Q: What does PET-OMat-S (machine-learned potential) give for neutral S on the Te site (STe) (next to 3 Sb) in a sheet of GeSb2S2Te2 (28-atom supercell, referenced to the pure elements)?
A: The ΔE_f is -0.23 eV.